Task: estimate the r2SCAN result for RhPdGaAl (P4mm).
Answer: real permittivity ε′ at 633 nm -2.9 and dielectric loss factor ε″ at 633 nm wavelength 8.9